DFT results

* monoclinic Sn2Ge5Si in Pm, No. 6, neutral V_Ge (site 5 of 5), calculated in a cell of 32 atoms: r2SCAN mean outward NN displacement Δr around the defect -0.474 Å, maximum change in position of a host atom 1.707 Å
* tetragonal zinc thiogallate (ZnGa2S4) in P-42m, No. 111, As_S, sublattice concentration 1/16: DD-r2SCANH calculated largest energy gap near the Fermi level 2.178 eV, calculated gap between the highest occupied and lowest unoccupied levels 2.178 eV, net μ_spin per cell 1 Bohr magnetons, maximum local spin moment 0.435 Bohr magnetons
* tetragonal Al5Co4Ru in P4/mmm, No. 123: PBEsol density of states within about 0.2 eV of the Fermi energy 0.387 states/eV per atom, Hill shear modulus 124.8 GPa, polycrystalline Young's modulus (Hill) 309.3 GPa, C11 324.5 GPa, C12 131.0 GPa, C13 130.6 GPa
* rhombohedral Pd3RhTe6 in R3, No. 146, neutral V_Te (site 1 of 2), 30-atom simulation cell, with respect to the elemental phases: PET-OMAD-S (machine-learned potential) formation energy 1.68 eV
* monoclinic ThNa2Rb2O4 in C2/m, No. 12, Pb_Na, sublattice concentration 1/6: r2SCAN (remark: doubtful) substitutional energy 1.42 eV
* hexagonal Ag5Au in P-62m, No. 189, (10-10) face, d_slab = 8.6 Å: PET-OMat-S (machine-learned potential) specific surface energy 0.83 J m⁻²
* SrSiO3 in Pm-3m, Ca substituting for Sr, 1 in 8: HSE06 substitutional energy -0.39 eV
* copper(III) fluoride (CuF3), Br_F in a sheet, sublattice concentration 1/24: r2SCAN+D4 (remark: doubtful) valence band maximum below the vacuum level 9.28 eV
* monoclinic Nb3Ti5C4 in Cm, No. 8, neutral V_Ti (site 3 of 4), 24-atom simulation cell, with respect to the elemental phases: r2SCAN formation energy 4.33 eV
* K4PtP2 in R-3m, Sr substituting for K (6-fold site), 1 in 16: SG4 (remark: doubtful: it includes the strain energy of another functional's geometry) substitutional energy -1.29 eV
* SrNiGe2 in R-3m, (11-20) surface, 4.0 Å film: HSE06 calculated Eg 0.00 eV
* rhombohedral Al2PSb in R3m, No. 160, neutral V_Al (next to 3 P and 1 Sb), calculated in a cell of 72 atoms: LDA calculated gap between the highest occupied and lowest unoccupied levels 0.000 eV